## dibarium ferrite in Pbam, #55
r2SCAN results
V/N: 14.2 Å^3/atom